Computed values

Q: What does r²SCAN give for In2Al2N3As (Pm) (-2% biaxial strain in the (001) plane)?
A: The distance from Al to its farthest first-shell neighbor is 1.980 angstrom and the εzz (z normal to the (001) plane) is 1.611 %.